First-principles data

O6Ta2V (space group P4_2/mnm), point defect Sc_{V}, 1-in-4 replacement; r2SCAN (remark: not the ground state; doubtful: the moment doesn't fit the electron count, so bands are partly filled on this k-mesh); calculated largest eigenvalue gap in the neighborhood of the Fermi level 0.421 eV; calculated highest occupied to lowest unoccupied eigenvalue gap 0.000 eV
BCrF6In (space group P1); LDA (remark: doubtful: it includes the strain energy of another functional's geometry); heat of formation -2.44 eV/atom